crystal	case	functional	remark	a<sub>iso</sub> (33S, atom with the most spin, q = +5) [MHz]
an O vacancy with added S near the interface of amorphous Al2O3 on β-Ga2O3(-201)	1.1 Å into the amorphous Al2O3 from interface 1	HSE06	one site in one model; the passivant doesn't stay bonded at the defect; this method missed its lab check	57.0